reaction Ru(acac)2(CO)2* → Ru(CH3C(O)CC(CH3)O)(acac)(CO)2* + H* on Al-terminated RuAl(100) precovered with 22.3 Ru per nm², 1.61 nm² cell, acac: acetylacetonate
functional: rev-vdW-DF2
remark: this method missed its lab check on clean surfaces' barriers; the program warned about an electronic state; the search may have missed a lower arrangement of the layer; the clean surface was searched harder than the layer; it binds differently on the clean surface
change in transition-state energy from the clean surface, with both energies relative to the gas: -1.12 eV

dissociation of adsorbed MoO<sub>2</sub>Br<sub>2</sub> into adsorbed MoOBr<sub>2</sub> and O on the Cl-covered, Si-terminated Mo<sub>3</sub>Si(110) surface (7.4 Cl nm⁻²), surface cell area 1.35 nm²
functional: rev-vdW-DF2
remark: this method missed its lab check on clean surfaces' barriers; the saddle has no imaginary mode on a rigid slab; the layer rearranges into a higher form than its reference, and a lower one may exist; it binds differently on the clean surface
change in transition-state energy from the clean surface, with both energies relative to the gas: 1.93 eV

the reaction Si2H6* + F* → SiH3SiH2* + HF* on Si-terminated tetragonal WSi2(112) precovered with 14.5 F per nm², 1.24 nm² cell
functional: rev-vdW-DF2
remark: this method missed its lab check on clean surfaces' barriers; the layer has a lower arrangement that the search missed; the surface itself rearranges; the layer rearranges into a higher form than its reference, and a lower one may exist; may include a further rebuilding of the surface
change in transition-state energy from the clean surface, with both energies relative to the gas: 1.98 eV

the reaction MoH2Cp2* → MoH2(Cp)* + (Cp)* on Mo(110) precovered with 11.4 NH per nm², 1.75 nm² cell
functional: RPBE//rev-vdW-DF2
remark: the clean surface was searched harder than the layer; it binds differently on the clean surface
change in transition-state energy from the clean surface, with both energies relative to the gas: 5.18 eV

reaction Ni(iPr-amd)2* → Ni(CH3CH(CH3)NC(CH2)NCH(CH3)CH3)(iPr-amd)* + H* on Ni/Si-terminated NiSi(111) precovered with 3.9 CH3 per nm², 1.54 nm² cell, iPr-amd: N,N'-diisopropylacetamidinate
functional: r²SCAN+rVV10//rev-vdW-DF2
remark: the same calculation in rev-vdW-DF2 missed its lab check on clean surfaces' barriers; the surface itself rearranges; the layer rearranges into a higher form than its reference, and a lower one may exist; the clean surface was searched harder than the layer; it binds differently on the clean surface
change in transition-state energy from the clean surface, with both energies relative to the gas: 2.78 eV

reaction Ir(EtCp)(chd)* → Ir(EtCp)* + chd* on Ir(111) precovered with 5.6 NH per nm², 1.61 nm² cell, chd: 1,3-cyclohexadiene
functional: rev-vdW-DF2
remark: this method missed its lab check on clean surfaces' barriers; the surface itself rearranges; counts from the reactant's rearranged layer; the top may be too high, as its layer is in a higher form than the reactant's; the search may have missed a lower arrangement of the layer; the clean surface's value is doubtful; DFT didn't follow the whole path; it binds differently on the clean surface
change in transition-state energy from the clean surface, with both energies relative to the gas: 2.14 eV

surface reaction H<sub>2</sub>O<sub>2</sub>_ads → OOH_ads + H_ads on Rh(111) with 6.0 × 10¹⁴ cm⁻² of preadsorbed Cl, surface cell area 1.01 nm²
functional: r²SCAN+rVV10//rev-vdW-DF2
remark: the same calculation in rev-vdW-DF2 missed its lab check on clean surfaces' barriers; the slab's lower magnetic state isn't used; the clean surface's value is doubtful
change in transition-state energy from the clean surface, with both energies relative to the gas: 0.32 eV

SiHCl<sub>3</sub>* dissociation to SiCl<sub>3</sub>* + H* on the (111) face of Si-terminated CoSi<sub>2</sub> carrying 1.3 ⁱPr-amd per nm², 1.49 nm² cell, iPr-amd: N,N'-diisopropylacetamidinate
functional: RPBE//rev-vdW-DF2
remark: the clean surface's cell may differ in width
change in transition-state energy from the clean surface, with both energies relative to the gas: 1.13 eV

SiH<sub>4</sub>* → SiH<sub>3</sub>* + H* on Ru/Si-terminated CsCl-type RuSi(110) with 8.2 Cl/nm² preadsorbed, surface cell area 0.97 nm²
functional: rev-vdW-DF2
remark: this method missed its lab check on clean surfaces' barriers; the layer has a lower arrangement that the search missed; the surface itself rearranges; the layer rearranges into a higher form than its reference, and a lower one may exist; the search may have missed a lower arrangement of the layer
change in transition-state energy from the clean surface, with both energies relative to the gas: 0.88 eV

the reaction AlH3(N(CH3)3)* → AlH2(N(CH3)3)* + H* on Al/Ni-terminated NiAl(110) precovered with 1.2 iPr-dad per nm², 1.64 nm² cell, iPr-dad: 1,4-diisopropyl-1,4-diazabutadiene
functional: r²SCAN+rVV10//rev-vdW-DF2
remark: the same calculation in rev-vdW-DF2 missed its lab check on clean surfaces' barriers; the clean surface's cell may differ in width
change in transition-state energy from the clean surface, with both energies relative to the gas: 0.07 eV

reaction Ti(N(CH3)2)2Cl2* → Ti(N(CH3)2)2Cl* + Cl* on Si-terminated C54-TiSi2(111) precovered with 8.8 Cl per nm², surface cell area 1.36 nm²
functional: rev-vdW-DF2
remark: this method missed its lab check on clean surfaces' barriers; the barrier may be too high, as the path starts above the reactants' lowest state; the saddle has no imaginary mode on a rigid slab; the surface itself rearranges; counts from the reactant's rearranged layer; the top may be too high, as its layer is in a higher form than the reactant's; the search may have missed a lower arrangement of the layer; may include a further rebuilding of the surface; it binds differently on the clean surface
change in transition-state energy from the clean surface, with both energies relative to the gas: 2.10 eV

TaF<sub>5</sub>* → TaF<sub>4</sub>* + F* step on Si-terminated TaSi<sub>2</sub>(10-12) at a N(CH<sub>3</sub>)<sub>2</sub> precoverage of 3.9 nm⁻², surface cell area 1.53 nm²
functional: optB88-vdW//rev-vdW-DF2
remark: the same calculation in rev-vdW-DF2 missed its lab check on clean surfaces' barriers; the layer rearranges into a higher form than its reference, and a lower one may exist; it binds differently on the clean surface
change in transition-state energy from the clean surface, with both energies relative to the gas: 1.10 eV

conversion of adsorbed HCOOH to adsorbed HCOO plus adsorbed hydrogen on Ru(10-15) covered beforehand by 0.6 p-cymene per nm², 1.69 nm² cell, cymene: p-cymene
functional: RPBE//rev-vdW-DF2
remark: the search may have missed a lower arrangement of the layer; the clean surface's value is doubtful; the clean surface's cell may differ in width
change in transition-state energy from the clean surface, with both energies relative to the gas: 0.36 eV

reaction ScCp2Cl* → ScCpCl* + (Cp)* on Al/Sc-terminated Al3Sc(111) precovered with 5.4 C2H5 per nm², surface cell area 2.03 nm²
functional: r²SCAN+rVV10//rev-vdW-DF2
remark: the same calculation in rev-vdW-DF2 missed its lab check on clean surfaces' barriers; the layer rearranges into a higher form than its reference, and a lower one may exist; it binds differently on the clean surface; DFT didn't follow the whole path; the clean surface's value is doubtful
change in transition-state energy from the clean surface, with both energies relative to the gas: 3.35 eV

Si<sub>2</sub>Cl<sub>6</sub>* scission to SiCl<sub>2</sub>SiCl<sub>3</sub>* + Cl* on Si-terminated IrSi (011) (axis convention b < a < c) precovered by 5.1 F nm⁻², surface cell area 1.57 nm²
functional: r²SCAN+rVV10//rev-vdW-DF2
remark: the same calculation in rev-vdW-DF2 missed its lab check on clean surfaces' barriers; the saddle has no imaginary mode on a rigid slab; it binds differently on the clean surface
change in transition-state energy from the clean surface, with both energies relative to the gas: 0.72 eV

reaction Pt(CH3)3(Cp)* → Pt(CH2)(CH3)2(Cp)* + H* on Si-terminated PtSi(011) (axes b < a < c) precovered with 3.8 N(CH3)2 per nm², surface cell area 1.58 nm²
functional: r²SCAN+rVV10//rev-vdW-DF2
remark: the same calculation in rev-vdW-DF2 missed its lab check on clean surfaces' barriers; it binds differently on the clean surface
change in transition-state energy from the clean surface, with both energies relative to the gas: 0.79 eV

reaction SiH3CH3* → CH3* + SiH3* on Ni-terminated δ-Ni2Si(100) (axes b < a < c) precovered with 13.4 Si per nm², surface cell area 1.05 nm²
functional: r²SCAN+rVV10//rev-vdW-DF2
remark: the same calculation in rev-vdW-DF2 missed its lab check on clean surfaces' barriers; the surface itself rearranges; it binds differently on the clean surface; the clean surface's value is doubtful
change in transition-state energy from the clean surface, with both energies relative to the gas: 2.08 eV

reaction HF* → F* + H* on Si-terminated MnP-type RhSi(011) (axes b < a < c) precovered with 10.1 F per nm², surface cell area 1.58 nm²
functional: optB88-vdW//rev-vdW-DF2
remark: the same calculation in rev-vdW-DF2 missed its lab check on clean surfaces' barriers; the layer has a lower arrangement that the search missed; the surface itself rearranges; counts from the reactant's rearranged layer; the top may be too high, as its layer is in a higher form than the reactant's; may include a further rebuilding of the surface
change in transition-state energy from the clean surface, with both energies relative to the gas: 0.24 eV